Formula; System; Functional; dTS(Ti–I) of the bond cleaved in the reaction [Å]; Minimum possible magnitude of the transition state's imaginary frequency [cm⁻¹]; ΔE_ZPE of the transition state with respect to the isolated reactants [eV]
bare TiN(100); reaction TiI4 → TiI3* + I*, 1.16 nm² cell; r2SCAN+rVV10; 4.30; 41; 0.01